Simulation summary

Task: estimate the WC result for B4NPAs2 [No. 115].
Answer: theoretical band gap 0.42 eV

Q: What does MS2 give for a 2D sheet of ordered NaBr0.5I0.5 (lattice fixed to that of Ag2BrI) (remark: doubtful)?
A: The electron affinity is 2.16 eV.

Task: estimate the r2SCAN result for Mo4W5 [C2/m] (-1% biaxial strain in the (001) plane).
Answer: longest distance from Mo to its first shell of neighbours 2.756 Å and strain normal to the (001) plane 0.787 %

Q: What does PBEsol give for NiFr2H4 [No. 139] (under an applied pressure of 3 GPa)?
A: The volume is 19.5 Å³ per atom.

Q: What does PBEsol give for ordered BeSn0.5Si0.5P0.5As1.5 [No. 1]?
A: The formation energy is -0.20 eV per atom.

Q: What does r2SCAN+rVV10 give for ordered AlAs0.75Sb0.25 [No. 160]?
A: The mean electron effective mass is 0.32 electron masses.

Q: What does PET-OMat-S (machine-learned potential) give for Ru3HfSi4 [No. 6]?
A: The formation energy is -0.48 eV per atom.

Task: estimate the DD-RSH-CAM result for CaSbAsO6 [No. 149].
Answer: theoretical smallest direct gap 7.040 eV

Q: What does vdW-DF3-opt1 give for HgAsP [No. 156]?
A: The elastic constant C33 is 13.13 GPa, the elastic constant C44 is 3.03 GPa and the Poisson's ratio (Hill average) is 0.288.

Q: What does PET-OMat-S (machine-learned potential) give for Mn2CSb [No. 194]?
A: The lowest optical phonon at the zone centre (negative if imaginary) is 34.70 cm⁻¹.

Q: What does WC give for MnP-type SnPd (+0.8% [010] uniaxial strain)?
A: The theoretical band gap is 0.00 eV.
In the lab, unstrained SnPd (B31, Pnma) shows a band gap of 0 eV (a metal, no gap).

Task: estimate the SevenNet-0 (machine-learned potential) result for V4SnC2Se [P-6m2].
Answer: elastic constant C44 33.62 GPa, Poisson's ratio (Hill average) 0.378, longitudinal speed of sound in a polycrystal 5.925 km/s, transverse speed of sound in a polycrystal 2.623 km/s and elastic Debye temperature 376.5 K

Task: estimate the MACE-MPA-0 (machine-learned potential) result for Co2Nb5 [No. 139].
Answer: bulk modulus 204 GPa

Q: What does PBEsol give for rocksalt ZnO [No. 225] (-0.5% [111] uniaxial strain) (remark: doubtful)?
A: The hole mass (harmonic mean over directions) is 0.762 m_e.
Measurements on unstrained ZnO (wurtzite, P63mc) find a hole mass of 0.59 m_e (single value).

Q: What does PBEsol give for TiTaSi4 [No. 13] (biaxially strained by +1.5% in the (100) plane)?
A: The density of states within about 0.4 eV of the Fermi level is 0.302 states/eV per atom, the energy relative to the unstrained cell is 7.246 meV/atom and the mean in-plane stress, positive in tension is 5.333 GPa.

Task: estimate the CHGNet 0.3.0 (machine-learned potential) result for Ta2Ba3NaO9 [No. 164] ([1-100]–[11-20] shear strain: +1.8%).
Answer: energy relative to the unstrained cell 0.521 meV/atom and shear stress 0.761 GPa

Q: What does SOGGA11 give for D019 Ti3In [P63/mmc]?
A: The volume is 19.1 Å³ per atom.

Q: What does r2SCAN give for Cu7S5SeTe [No. 160]?
A: The lattice constant a is 3.671 Å, the lattice constant c is 66.82 Å, the density is 5.184 g/cm³, the mean distance to the nearest neighbour is 2.259 Å, the shortest distance from Te to its first shell of neighbours is 2.533 Å and the longest distance from Te to its first shell of neighbours is 2.590 Å.

Task: estimate the PBEsol result for CoAuO2 [No. 194].
Answer: volume 10.8 Å³ per atom

Task: estimate the GW (G0W0 from r2SCAN) result for ordered SrZr0.5Ti0.5O3 [No. 123] (lattice fixed to that of Ba2ZrTiO6).
Answer: onset of strong absorption (10 per μm) 4.642 eV, reflectance at 589 nm 12.77 %, refractive index at 589 nm 2.112, extinction coefficient at 589 nm 0.000, refractive index at 193 nm 2.029 and extinction coefficient at 193 nm 0.656

Q: What does SG4 give for AlAg7 [No. 69] (remark: doubtful: it includes the strain energy of another functional's geometry)?
A: The formation energy is -0.04 eV per atom.

Q: What does PBEsol give for Cd2BaTl2Se4 [No. 12]?
A: The formation energy is -0.76 eV per atom.

Task: estimate the PBEsol+SOC result for HfPo [No. 194] (remark: doubtful: the average over energy may be far from the value at the Fermi level itself, and can even change the other way).
Answer: density of states within about 0.2 eV of the Fermi level 0.589 states/eV per atom

Task: estimate the DD-RSH-CAM result for NbNO2F6 [No. 12].
Answer: theoretical smallest direct gap 10.21 eV